Crystal, Case, Method, Remark, Initial-state O 1s binding-energy shift (relative to its element's mean in the defect-free film) [eV], Initial-state O 1s binding-energy shift (relative to the same atom without the defect) [eV]
amorphous indium gallium zinc oxide with an atomic ratio of In:Ga:Zn = 2:1:2, "O atom (neighbours Ga at 1.79 Å (which has 4 O), In at 2.09 Å (5 O), In at 2.13 Å (5 O); 2.31 Å from the defect) at an O vacancy holding one H (charge +1; as H on metal; the missing O was bonded to 2 In, 1 Ga and 1 Zn; nearest metals Zn at 1.9 Å, In at 2.2 Å, Ga at 2.4 Å, In at 2.6 Å and Zn at 3.1 Å)", r2SCAN, "not checked against measurements; a learned potential made the glass; without the cell's charged background, about 0.2 eV higher per unit of positive charge; with the core hole its sign may differ", 0.19, 0.50